When V_Si near the SiO₂/Si(110) interface (site with 4 bonded Si neighbours, 2.9 Å into Si from interface 1) is calculated with hybrid DFT (HSE06) (remark: one site in one model; one charge is only metastable; a nearby site is lower; a lower state of another sort isn't counted; this method missed its lab check), the transition level above valence band of Si (+1/0) is -0.04 eV, the transition level below conduction band of Si (+1/0) is 1.16 eV, the transition level above valence band of amorphous SiO2 (+1/0) is 3.50 eV and the transition level below conduction band of amorphous SiO2 (+1/0) is 3.97 eV.
When a Si dangling bond (backed by two Si and one O) with As in place of the Si near the interface of HfO2/SiO2 on Si(001) (top interface SiO₂/Si(001), no. 1, 0.6 Å on the Si side) is calculated with HISS (remark: one site in one model; one charge is only metastable; the same calculation in HSE06 missed its lab check), the transition level above valence band of Si (0/-1) is 1.90 eV, the transition level above valence band of Si (0/-2) is 1.71 eV and the transition level above valence band of Si (-1/-2) is 1.53 eV.